First-principles data

Calculations on a Zn atom (bonded to 5 O; 3.82 Å from the defect) at an O vacancy holding two H (charge 0; as two H on metals; the missing O was bonded to 1 Ga and 3 Zn; nearest metals Zn at 1.7 Å, Zn at 1.9 Å, Zn at 2.5 Å, Ga at 3.1 Å and In at 3.4 Å) in amorphous InGaZnO4 with DFT (r2SCAN) (remark: such values missed their lab check; a learned potential made the glass) yield a ⁶⁷Zn NQCC (C_Q) of -13.9 MHz and an electric-field-gradient (EFG) asymmetry η of 0.59. With LAK on r2SCAN geometries, we obtain for a Zn atom (bonded to 4 O; 3.97 Å from the defect) (the higher in coupling of 2 such) at an O vacancy holding one H (charge -1; as H on metal; the missing O was bonded to 2 Ga and 1 Zn; nearest metals Ga at 1.6 Å, Ga at 1.7 Å, Zn at 2.1 Å, Zn at 2.6 Å and Zn at 3.5 Å) in a-GaZnO (Ga:Zn = 1:2) (remark: such values missed their lab check; a learned potential made the glass; metals trap two of the electrons, and in HSE06 such forms are almost never as stable as charge +1) a ⁶⁷Zn NQCC (C_Q) of 30.8 MHz.